r2SCAN with half a core hole predicts that an O atom (neighbours Ga at 1.89 Å (which has 4 O), Zn at 1.97 Å (4 O), Zn at 2.01 Å (4 O), Zn at 2.04 Å (4 O); 2.21 Å from the defect) at an O vacancy (charge +2; the missing O was bonded to 2 Ga and 1 Zn; nearest metals Ga at 1.7 Å, Zn at 1.9 Å, Ga at 1.9 Å, Zn at 3.3 Å and In at 3.3 Å) in amorphous In-Ga-Zn oxide (In:Ga:Zn = 1:1:2) (1 eV broadening, energy scale calibrated to ZnO's measured peak) (remark: such values missed their lab check; a learned potential made the glass; the structure isn't a minimum in HSE06; includes a lasting rearrangement of the glass) has an O K-edge onset energy (σ = 0.25 Mb) of 532.64 eV, a normalized first moment of the O K-edge XAS spectrum over 528–548 eV of 538.95 eV, a location of the 1st of 3 maxima in the O K-edge absorption cross-section of 535.8 eV, an O K-edge NEXAFS peak energy (2nd peak out of 3) of 537.7 eV and an O K-edge XANES peak position (peak 3 of 3) of 545.8 eV.
r2SCAN with a full core hole predicts that an O atom (of a hydroxyl; neighbours Zn at 2.04 Å (which has 4 O), In at 2.21 Å (6 O), In at 2.25 Å (6 O); H at 1.008 Å; 1.01 Å from the defect) at interstitial H (charge +1; as a hydroxyl; nearest metals In at 2.3 Å, Zn at 2.5 Å, In at 2.6 Å, In at 2.6 Å and In at 2.9 Å) in amorphous In-Zn-O with In:Zn = 1:1 (broadening = 1 eV, energy calibrated to expt. ZnO peak) (remark: such values missed their lab check; a learned potential made the glass) has an O K-edge onset energy (σ = 0.25 Mb) of 533.21 eV, a normalized first moment of the O K-edge XAS spectrum over 528–548 eV of 539.14 eV, a location of the 1st of 2 maxima in the O K-edge absorption cross-section of 534.6 eV and an O K-edge NEXAFS peak energy (2nd peak out of 2) of 539.8 eV.
r2SCAN with a full core hole predicts that an O atom (of a hydroxyl; neighbours In at 2.17 Å (which has 6 O), In at 2.35 Å (6 O); H at 0.995 Å; 0.99 Å from the defect) at interstitial H (charge +1; as a hydroxyl; nearest metals In at 2.4 Å, In at 2.4 Å, In at 2.8 Å, In at 2.9 Å and In at 3.3 Å) in amorphous In2O3 (1 eV broadening, energy scale calibrated to ZnO's measured peak) (remark: such values missed their lab check; a learned potential made the glass) has an O K-edge onset energy (σ = 0.25 Mb) of 532.54 eV, a normalized first moment of the O K-edge XAS spectrum over 528–548 eV of 539.12 eV, a location of the 1st of 4 maxima in the O K-edge absorption cross-section of 534.0 eV, an O K-edge NEXAFS peak energy (2nd peak out of 4) of 537.2 eV, an O K-edge XANES peak position (peak 3 of 4) of 538.7 eV and a location of the 4th of 4 maxima in the O K-edge absorption cross-section of 545.4 eV.
r2SCAN with half a core hole gives an O atom (neighbours Zn at 1.93 Å (which has 4 O), In at 2.01 Å (4 O), In at 2.08 Å (6 O)) in a-In–Ga–Zn–O with cation ratio In:Ga:Zn = 10:1:1 (defect-free, melt-quenched sample 4, broadened by 1 eV, energy scale aligned to the experimental peak of ZnO) (remark: such values missed their lab check; a learned potential made the glass) an O K-edge onset energy (σ = 0.25 Mb) of 531.32 eV, a normalized first moment of the O K-edge XAS spectrum over 528–548 eV of 538.64 eV, a location of the 1st of 4 maxima in the O K-edge absorption cross-section of 534.1 eV, an O K-edge NEXAFS peak energy (2nd peak out of 4) of 535.6 eV, an O K-edge XANES peak position (peak 3 of 4) of 538.1 eV and a location of the 4th of 4 maxima in the O K-edge absorption cross-section of 542.5 eV.
r2SCAN with a full core hole gives an O atom (neighbours Ga at 1.81 Å (which has 4 O), In at 2.04 Å (4 O), Zn at 2.40 Å (5 O); 3.43 Å from the defect) at an O vacancy (charge 0; the missing O was bonded to 1 In and 2 Zn; nearest metals In at 2.0 Å, Zn at 2.2 Å, Zn at 2.6 Å, Ga at 3.1 Å and Ga at 3.3 Å) in InGaZnO<sub>4</sub> (amorphous, low density, 4.75 g/cm³) (broadening = 1 eV, energy calibrated to expt. ZnO peak) (remark: such values missed their lab check; a learned potential made the glass; includes a lasting rearrangement of the glass) an O K-edge onset energy (σ = 0.25 Mb) of 530.73 eV, a normalized first moment of the O K-edge XAS spectrum over 528–548 eV of 538.08 eV, a location of the 1st of 2 maxima in the O K-edge absorption cross-section of 532.7 eV and an O K-edge NEXAFS peak energy (2nd peak out of 2) of 535.0 eV.
r2SCAN with half a core hole predicts that an O atom (neighbours Zn at 1.90 Å (which has 4 O), In at 2.10 Å (6 O), In at 2.16 Å (6 O)) in a-In–Ga–Zn–O with cation ratio In:Ga:Zn = 5:1:6 (defect-free, melt-quenched sample 2, broadened by 1 eV, energy scale aligned to the experimental peak of ZnO) (remark: such values missed their lab check; a learned potential made the glass) has an O K-edge onset energy (σ = 0.25 Mb) of 531.22 eV, a normalized first moment of the O K-edge XAS spectrum over 528–548 eV of 538.34 eV, a location of the 1st of 2 maxima in the O K-edge absorption cross-section of 533.7 eV and an O K-edge NEXAFS peak energy (2nd peak out of 2) of 538.2 eV.
r2SCAN with a full core hole predicts that an O atom (neighbours Zn at 1.93 Å (which has 4 O), In at 2.09 Å (5 O), In at 2.14 Å (6 O); 2.01 Å from the defect) at an O vacancy (charge +2; the missing O was bonded to 2 In and 2 Zn; nearest metals Zn at 1.8 Å, In at 2.3 Å, Zn at 2.9 Å, In at 2.9 Å and Zn at 3.2 Å) in a-In–Ga–Zn–O with cation ratio In:Ga:Zn = 2:1:2 (broadening = 1 eV, energy calibrated to expt. ZnO peak) (remark: such values missed their lab check; a learned potential made the glass) has an O K-edge onset energy (σ = 0.25 Mb) of 530.93 eV, a normalized first moment of the O K-edge XAS spectrum over 528–548 eV of 538.30 eV, a location of the 1st of 6 maxima in the O K-edge absorption cross-section of 532.0 eV, an O K-edge NEXAFS peak energy (2nd peak out of 6) of 533.9 eV, an O K-edge XANES peak position (peak 3 of 6) of 537.5 eV and a location of the 4th of 6 maxima in the O K-edge absorption cross-section of 539.2 eV.
r2SCAN with half a core hole predicts that an O atom (neighbours Ga at 1.85 Å (which has 4 O), Zn at 1.87 Å (3 O), Zn at 2.00 Å (5 O)) in a-In–Ga–Zn–O with cation ratio In:Ga:Zn = 2:1:1 (defect-free, melt-quenched sample 2, broadened by 1 eV, energy scale aligned to the experimental peak of ZnO) (remark: such values missed their lab check; a learned potential made the glass) has an O K-edge onset energy (σ = 0.25 Mb) of 531.66 eV, a normalized first moment of the O K-edge XAS spectrum over 528–548 eV of 538.87 eV, a location of the 1st of 4 maxima in the O K-edge absorption cross-section of 533.7 eV, an O K-edge NEXAFS peak energy (2nd peak out of 4) of 535.5 eV, an O K-edge XANES peak position (peak 3 of 4) of 538.5 eV and a location of the 4th of 4 maxima in the O K-edge absorption cross-section of 541.7 eV.
LAK with a full core hole on r2SCAN geometries predicts that an O atom (neighbours Ga at 1.91 Å (which has 4 O), Zn at 2.00 Å (4 O), Zn at 2.07 Å (4 O), In at 2.27 Å (5 O)) in amorphous In-Ga-Zn oxide (In:Ga:Zn = 3:1:2) (defect-free, quenched sample 3, rearranged to a lower form, 1 eV broadening, energy scale calibrated to ZnO's measured peak) (remark: such values missed their lab check; a learned potential made the glass) has an O K-edge onset energy (σ = 0.25 Mb) of 532.15 eV, a normalized first moment of the O K-edge XAS spectrum over 528–548 eV of 538.19 eV, a location of the 1st of 3 maxima in the O K-edge absorption cross-section of 533.5 eV, an O K-edge NEXAFS peak energy (2nd peak out of 3) of 536.8 eV and an O K-edge XANES peak position (peak 3 of 3) of 540.6 eV.
r2SCAN with a full core hole gives an O atom (of a hydroxyl; neighbours Zn at 1.94 Å (which has 5 O), In at 2.11 Å (5 O); H at 1.017 Å; 1.02 Å from the defect) at interstitial H (charge +1; as a hydroxyl; nearest metals Zn at 2.3 Å, In at 2.4 Å, Ga at 2.5 Å, Zn at 2.7 Å and In at 3.0 Å) in a-In–Ga–Zn–O with cation ratio In:Ga:Zn = 4:2:3 (broadening = 1 eV, energy calibrated to expt. ZnO peak) (remark: such values missed their lab check; a learned potential made the glass; includes a lasting rearrangement of the glass) an O K-edge onset energy (σ = 0.25 Mb) of 533.13 eV, a normalized first moment of the O K-edge XAS spectrum over 528–548 eV of 539.61 eV, a location of the 1st of 3 maxima in the O K-edge absorption cross-section of 535.0 eV, an O K-edge NEXAFS peak energy (2nd peak out of 3) of 537.4 eV and an O K-edge XANES peak position (peak 3 of 3) of 540.2 eV.
LAK with a full core hole on r2SCAN geometries predicts that an O atom (neighbours Zn at 1.88 Å (which has 4 O), Zn at 1.99 Å (4 O), Zn at 2.03 Å (4 O), Zn at 2.09 Å (4 O); 3.8 Å from the defect) at an O vacancy (charge 0; the missing O was bonded to 2 Ga and 2 Zn; nearest metals Ga at 1.4 Å, Ga at 1.6 Å, Zn at 2.1 Å, Zn at 2.5 Å and Zn at 3.3 Å) in a-In–Ga–Zn–O with cation ratio In:Ga:Zn = 1:3:6 (broadening = 1 eV, energy calibrated to expt. ZnO peak) (remark: such values missed their lab check; a learned potential made the glass) has an O K-edge onset energy (σ = 0.25 Mb) of 531.89 eV, a normalized first moment of the O K-edge XAS spectrum over 528–548 eV of 538.49 eV, a location of the 1st of 2 maxima in the O K-edge absorption cross-section of 534.6 eV and an O K-edge NEXAFS peak energy (2nd peak out of 2) of 542.3 eV.
r2SCAN with a full core hole gives the mean spectrum of 8 random O atoms in a-In–Ga–Zn–O with cation ratio In:Ga:Zn = 3:1:1 (defect-free, melt-quenched sample 2, broadened by 1 eV, energy scale aligned to the experimental peak of ZnO) (remark: such values missed their lab check; a learned potential made the glass) an O K-edge onset energy (σ = 0.25 Mb) of 531.48 eV, a normalized first moment of the O K-edge XAS spectrum over 528–548 eV of 538.33 eV, a location of the 1st of 2 maxima in the O K-edge absorption cross-section of 533.7 eV and an O K-edge NEXAFS peak energy (2nd peak out of 2) of 537.3 eV.
r2SCAN with a full core hole gives an O atom (neighbours Ga at 1.85 Å (which has 4 O), Ga at 1.85 Å (4 O), Ga at 2.04 Å (6 O); 2.68 Å from the defect) at an O vacancy (charge +2; the missing O was bonded to 2 In and 1 Ga; nearest metals In at 2.4 Å, Ga at 2.6 Å, Ga at 2.8 Å, In at 3.0 Å and Ga at 3.2 Å) in a-In–Ga–Zn–O with cation ratio In:Ga:Zn = 1:2:1 (broadening = 1 eV, energy calibrated to expt. ZnO peak) (remark: such values missed their lab check; a learned potential made the glass) an O K-edge onset energy (σ = 0.25 Mb) of 532.52 eV, a normalized first moment of the O K-edge XAS spectrum over 528–548 eV of 538.76 eV, a location of the 1st of 3 maxima in the O K-edge absorption cross-section of 535.4 eV, an O K-edge NEXAFS peak energy (2nd peak out of 3) of 539.1 eV and an O K-edge XANES peak position (peak 3 of 3) of 543.0 eV.
r2SCAN with half a core hole gives the O atom (of those within 4 Å) whose 1s level changes most at an O vacancy (charge 0) in amorphous In-Ga-Zn oxide (In:Ga:Zn = 4:1:1) (remark: such values missed their lab check; a learned potential made the glass; some sites may ionize in a larger cell; some sites aren't minima in HSE06; some sites include a lasting rearrangement of the glass) a ⟨E<sub>onset</sub>⟩ of the O K edge (mean of 12 sites, σ<sub>abs</sub> = 0.25 Mb, broadening 1 eV, aligned to exp. ZnO peak) of 531.33 eV, a 12-site minimum of the O K-shell photoabsorption threshold E<sub>th</sub> (0.25 Mb crossing, 1 eV smearing, calibrated to the experimental ZnO peak position) of 530.38 eV, an oxygen K-edge X-ray absorption threshold, highest of 12 sites, taken where the cross section reaches 0.25 Mb with 1 eV broadening and calibration against the measured peak of ZnO of 532.17 eV, a site-to-site variation in the oxygen K-edge onset (1σ, 12 sites) of 0.55 eV, an O K-edge XAS centroid (528–548 eV, 1 eV broadening, calibrated to the measured ZnO peak, averaged over 12 sites) of 538.47 eV and a centre of gravity of the oxygen K-edge X-ray absorption from 528 to 548 eV, with 1 eV broadening and the energy scale set by the measured ZnO peak, smallest of 12 site values of 538.13 eV.
LAK with a full core hole on r2SCAN geometries gives an O atom (neighbours Ga at 1.85 Å (which has 4 O), Zn at 1.99 Å (4 O), Zn at 2.06 Å (4 O), Zn at 2.40 Å (4 O); 2.82 Å from the defect) at an O vacancy (charge 0; the missing O was bonded to 2 Ga and 1 Zn; nearest metals Ga at 1.4 Å, Ga at 1.6 Å, Zn at 1.7 Å, Ga at 3.1 Å and Ga at 3.5 Å) in a-In–Ga–Zn–O with cation ratio In:Ga:Zn = 1:1:4 (broadening = 1 eV, energy calibrated to expt. ZnO peak) (remark: such values missed their lab check; a learned potential made the glass) an O K-edge onset energy (σ = 0.25 Mb) of 531.96 eV, a normalized first moment of the O K-edge XAS spectrum over 528–548 eV of 538.25 eV, a location of the 1st of 4 maxima in the O K-edge absorption cross-section of 534.4 eV, an O K-edge NEXAFS peak energy (2nd peak out of 4) of 537.4 eV, an O K-edge XANES peak position (peak 3 of 4) of 541.1 eV and a location of the 4th of 4 maxima in the O K-edge absorption cross-section of 543.4 eV.
LAK with a full core hole on r2SCAN geometries predicts that an O atom (neighbours Zn at 1.99 Å (which has 5 O), Zn at 2.04 Å (4 O), Zn at 2.08 Å (4 O), In at 2.19 Å (6 O)) in amorphous In-Zn-O with In:Zn = 1:3 (defect-free, melt-quenched sample 4, broadened by 1 eV, energy scale aligned to the experimental peak of ZnO) (remark: such values missed their lab check; a learned potential made the glass) has an O K-edge onset energy (σ = 0.25 Mb) of 531.54 eV, a normalized first moment of the O K-edge XAS spectrum over 528–548 eV of 538.55 eV, a location of the 1st of 3 maxima in the O K-edge absorption cross-section of 533.3 eV, an O K-edge NEXAFS peak energy (2nd peak out of 3) of 536.9 eV and an O K-edge XANES peak position (peak 3 of 3) of 545.1 eV.